Simulation summary

Mn5Al2 (R-3m, rhombohedral) | PBEsol (remark: doubtful) | net magnetization: 0.0 Bohr magnetons per atom